First-principles data

transfer of one H atom from adsorbed cyclo[C(CHCH<sub>3</sub>)CHCHCHCH] to the surface, giving cyclo[C(CCH<sub>3</sub>)CHCHCHCH]*, on the silicon-terminated (111) facet of CoSi<sub>2</sub>; r²SCAN+rVV10//rev-vdW-DF2 (remark: the same calculation in rev-vdW-DF2 missed its lab check); activation energy from the adsorbed reactant: 0.88 eV; transition-state energy referenced to the vapor-phase reactant: -1.18 eV
NiCl2(10-14), top Ni atom (originally bonded to 5 Cl) carrying 2 acac (the surface has 2 Cl fewer), 1.44 nm² cell; r²SCAN+rVV10; Bader charge on Ni: 1.27 e; total Bader charge of the ligands: -1.28 e; outward relaxation of the Ni atom: 0.29 angstrom; shortest nickel–surface bond length: 2.36 angstrom; number of bonds still linking the Ni atom to the surface: 3
Ta at the (10-12)[1-210] symmetric tilt grain boundary of hcp Ru, substituting for Ru 3.4 Å from the boundary plane, one solute atom per 0.69 nm²; r2SCAN (remark: this method missed its lab check); solute binding energy relative to a substitutional site in bulk Ru, negative if bound: -0.14 eV
cleavage of the Si–O bond by HF in water for the Si(OH)<sub>3</sub>-OSiH<sub>3</sub> cluster model of SiO<sub>2</sub>, 3 further explicit waters, etchant at 1 mol/L, associative path; LC-ωPBE-D3(BJ)/SMD//B3LYP-D4 (remark: this method missed its lab check); Gibbs free energy barrier at 25 °C (largest rise from the reactants or any preceding minimum): 59.0 kJ mol⁻¹; log10 k (Eyring, per bond, k in s⁻¹, 25 °C, 1 M etchant): 2.5
SiH(NMe2)3 adsorbed on bare β-Ga2O3(010), coverage 0.73 per nm², reacted: split into SiC4H12N2 (on Ga and O), H (on Ga) and C2H6N (on Ga), 1 Si-H and 1 Si-N bonds opened; RPBE-D3//r²SCAN+rVV10 (remark: not checked against measurements; the surface is metastable, as it has a lower form; other products may be lower); reaction energy for chemisorption from the gas, with reaction at the surface (negative = exothermic): -3.06 eV
the reaction Co(iPr-amd)2* + H* → Co(iPr-amd)* + HiPr-amd* on Al/Co-terminated CoAl(110), HiPr-amd: N,N'-diisopropylacetamidine, iPr-amd: N,N'-diisopropylacetamidinate; harmonic transition-state theory on optB88-vdW//rev-vdW-DF2 (remark: the same calculation in rev-vdW-DF2 missed its lab check on barriers; the program warned about an electronic state); common logarithm of the rate constant of the forward reaction in s⁻¹ per site, at 200 °C and unit coverages: -13.4; common logarithm of the rate constant of the forward reaction in s⁻¹ per site, at 300 °C and unit coverages: -9.2; common logarithm of the rate constant of the forward reaction in s⁻¹ per site, at 400 °C and unit coverages: -6.1; log10 of the backward rate constant in site⁻¹ s⁻¹ at 300 °C and unit coverages: -10.2
YRh<sub>3</sub>B<sub>2</sub> (#191), r2SCAN structure; r2SCAN; v<sub>F</sub> (Fermi-surface average): 6.22 ×10⁵ m/s
α-cristobalite SiO<sub>2</sub> (101) with silanol number α<sub>OH</sub> = 4.9 nm⁻² (single silanols), C atom (in C4H10AlO4; bonded to 3 H and C; one of 2 alike) of the adsorbed product of the step O-AlMe(OiPr)* + O3 → O-AlMe(OCMe2-OOOH)* (earlier: AlMe2(OiPr) monomer binds at O-H and loses Me as CH4), coverage 0.61 per nm²; r²SCAN ΔSCF on r²SCAN+rVV10 geometries (remark: not checked against measurements; the product may have lower forms); C 1s binding energy shift relative to C bonded to 3 H and C in gas-phase AlMe2(OiPr): 0.04 eV; initial-state part of the C 1s shift (relative to C bonded to 3 H and C in gaseous AlMe2(OiPr)): 0.67 eV; final-state (screening) part of the C 1s shift (relative to C bonded to 3 H and C in gaseous AlMe2(OiPr)): -0.63 eV
Ge-I, H interstitial next to a H interstitial, at the measured lattice, charge 0, Cs symmetry, atom: the other of the defect's two H, with 1 H as neighbours; r2SCAN (remark: the cell may be too small); ω<sub>E</sub> (stiffest axis, all other atoms clamped): 2902 1/cm; Einstein wavenumber along the intermediate principal axis (all other atoms fixed): 566 1/cm; Einstein-oscillator wavenumber ν̃_E for one atom vibrating along its axis of smallest force constant in an otherwise rigid lattice: 444 1/cm
amorphous In-Ga-O with In:Ga = 1:1, H atom (neighbours Ga at 1.58 Å (which has 3 O), In at 2.11 Å (3 O); nearest O at 2.58 and 2.68 Å) at an O vacancy holding one H (charge -1; as H on metal; the missing O was bonded to 2 In and 1 Ga; nearest metals Ga at 1.7 Å, In at 2.3 Å, In at 2.4 Å, Ga at 3.1 Å and In at 3.2 Å); r2SCAN (remark: such values missed their lab check, which had only other elements; a learned potential made the glass; metals trap two of the electrons, and in HSE06 such forms are almost never as stable as charge +1); C_Q(²H): 0.077 MHz; electric field gradient asymmetry parameter: 0.15
isolated neutral Mg–Nb atom pair, lowest electronic state found; scalar-relativistic r²SCAN; energy of the highest occupied orbital at an internuclear distance of 1.8 Å: -3.66 eV; energy of the highest occupied orbital at an internuclear distance of 2 Å: -3.37 eV; energy of the highest occupied orbital at an internuclear distance of 2.2 Å: -3.20 eV; energy of the highest occupied orbital at an internuclear distance of 2.4 Å: -3.11 eV; energy of the highest occupied orbital at an internuclear distance of 2.6 Å: -3.09 eV
gaseous RuI2(CO)2, name: dicarbonyldiiodoruthenium; B2GP-PLYP-D3(BJ)//ωB97X-D3(BJ) (remark: not checked against measurements; probably a little low, as the bonds to iodine come out too short); EA_v: 2.28 eV; vertical detachment energy of the anion: 4.25 eV
interstitial H in a non-crystalline In-Ga-Zn mixed oxide (In:Ga:Zn = 2:1:3 by moles of metal), charge -1, with H bonded to Zn at 1.59 Å, Zn at 1.65 Å, and 2.34 Å from the nearest O; r2SCAN (remark: a learned potential made the glass; this method's wavenumbers just missed their lab check); highest H vibrational frequency in the harmonic approximation: 1839 1/cm; QTAIM charge of H: -0.41 e
gas-phase dissociative electron attachment e⁻ + ZrEtCl2 → ZrEtCl⁻ + Cl; ωB97M-V//ωB97X-D3(BJ) (remark: not checked against measurements); E<sub>th</sub> (thermochemical, 0 K): 4.52 eV
(10-14) MnCl<sub>2</sub>, reaction Mn(py)* + pyridine(g) → Mn(py)2* (py = pyridine) at a top Mn atom (originally bonded to 5 Cl), 1.58 nm² cell; ωB97M-V//r²SCAN+rVV10 (remark: not checked against measurements; a state may be metastable); energy of reaction for ligand uptake: -0.51 eV
amorphous InGaZnO4 (cooled at 3 K/ps), Zn atom (bonded to 4 O; 1.78 Å from the defect) at an O vacancy (charge 0; the missing O was bonded to 1 In, 1 Ga and 1 Zn; nearest metals Ga at 1.5 Å, Zn at 1.8 Å, In at 1.8 Å, In at 3.4 Å and Zn at 3.4 Å); HSE06 on r²SCAN geometries (remark: such values missed their lab check; a learned potential made the glass); ⁶⁷Zn quadrupole coupling constant (C_Q): -13.8 MHz